1. monoclinic La₅Ag₄ in #12, (010) facet, 8.0-Å-thick slab: rMS-RPBEl electron work function 2.7 eV
2. tetragonal InGa₄Al₃P₈ in #111, sulfur dopant on a phosphorus site (S(P)) (next to 1 Al, 2 Ga and 1 In), 1 out of 16: r2SCAN calculated largest energy gap near the Fermi level 1.657 eV, calculated electronic gap between occupied and empty levels 0.000 eV
3. NbRh, slab model of the (001) surface, about 11 Å thick, with tantalum in place of the outermost niobium: r2SCAN electron work function 4.5 eV
4. LiAlP2S6, Te substituting for P in a sheet, 1 in 8: optB88-vdW CBM depth below vacuum 5.1 eV
5. CsHg2GaSe4 in I222, (010) surface, 12.4 Å film: r2SCAN γ_surf 0.1 J m-2
6. tetragonal CrRh₄ in #87, (110) facet, 4.2-Å-thick slab: PBEsol+SOC N(E) within ~0.2 eV of EF 1.880 states/eV per atom, highest spin magnetic moment among all atomic sites 2.092 Bohr magnetons, largest single-atom μ_orb (magnitude) 0.038 Bohr magnetons
7. Sc3In2AlN6 in P-3m1, neutral In vacancy, 36-atom cell: mTASK (remark: doubtful: the moment doesn't fit the electron count, so bands are partly filled on this k-mesh) net spin magnetisation per cell 1.938 Bohr magnetons, highest spin magnetic moment among all atomic sites 0.220 Bohr magnetons
8. InSn5 in Cmmm, (010) surface, 14.4 Å film: LDA calculated energy band gap 0.0 eV
9. tetragonal MgAgCu₂ in #119, (100) facet, 7.7-Å-thick slab: HSE06 (remark: doubtful: it includes the strain energy of another functional's geometry) γ_surf 1.1 J m-2
10. tetragonal BaRh₂GaAs in #107, aluminum dopant on a gallium site (Al(Ga)), 1 out of 5: r2SCAN N(E) within ~0.4 eV of EF 0.322 states/eV per atom
11. tetragonal K₂MnCl₄Br₂ in #139, (101) facet, 5.7-Å-thick slab: HISS net magnetic moment μ 0.3 Bohr magnetons per atom
12. rocksalt lead telluride in #225, rhenium dopant on a lead site (Re(Pb)), with 12.5% rhenium: r2SCAN+rVV10 (remark: doubtful: the moment doesn't fit the electron count, so bands are partly filled on this k-mesh) net spin magnetisation per cell 0.856 Bohr magnetons, highest spin magnetic moment among all atomic sites 0.688 Bohr magnetons
13. monoclinic Ca₅MnP₄ in #8, (010) facet, 6.1-Å-thick slab: HSE06 (remark: not the ground state) calculated energy band gap 0.5 eV
14. Ca4Mg in I4/m, neutral Mg-on-Ca antisite, 25-atom cell: r2SCAN mean radial displacement of the defect's first coordination shell (positive outward) -0.100 Å, maximum displacement of a host atom from its unrelaxed position 0.208 Å
15. monoclinic Cd₄HgS₄Se in #8, (010) facet, 6.2-Å-thick slab: SOGGA CBM depth below vacuum 4.2 eV
16. trigonal GaAl₅P₄As₂ in #156, zinc dopant on an aluminum site (Zn(Al)) (site 1 of 5), with 5% zinc: HSE06 (remark: doubtful) net spin magnetisation per cell 0.000 Bohr magnetons, highest spin magnetic moment among all atomic sites 0.000 Bohr magnetons
17. rhombohedral In₈As₇Sb in #146, nitrogen dopant on an arsenic site (N(As)) (site 2 of 3), 1 out of 14: PBEsol calculated electronic gap between occupied and empty levels 0.000 eV
18. orthorhombic BaRu₂O₆ in #55, (100) facet, 9.0-Å-thick slab: vdW-DF-cx (remark: doubtful: it includes the strain energy of another functional's geometry) γ_surf 1.0 J m-2
19. antiperovskite La3InN in Pm-3m, C substituting for N, 25% C: LDA N(E) within ~0.4 eV of EF 0.629 states/eV per atom
20. TaPt2Se3Te3 in Cm, (010) surface, 5.8 Å film: r2SCAN calculated energy band gap 0.0 eV
21. tetragonal TiNb in #139, neutral niobium-on-titanium antisite defect (Nb(Ti)) (next to 6 Nb and 8 Ti), supercell of 32 atoms, under titanium-rich conditions: PET-MAD-S 1.6 (machine-learned potential) E_f -0.3 eV
22. rhombohedral Al₃GaSb₃As in #160: PET-MAD-S 1.6 (machine-learned potential) E_f -0.3 eV/atom
23. triclinic GaAl₄PAs₄ in #1, sulfur dopant on an arsenic site (S(As)) (site 4 of 4), 1 out of 12: HSE06 calculated largest energy gap near the Fermi level 1.885 eV, calculated electronic gap between occupied and empty levels 0.000 eV
24. tetragonal YRh₂B₂C in #139, (100) facet, 5.6-Å-thick slab: r2SCAN γ_surf 2.1 J m-2